Computed values

At the DFT-PBEsol level, Al3Ga3NP3As2 (space group Pm, #6) shows an excess enthalpy over a mechanical mixture of Pm Ga6NP3As2 and Pm Al6NP3As2 of 12.45 meV/atom.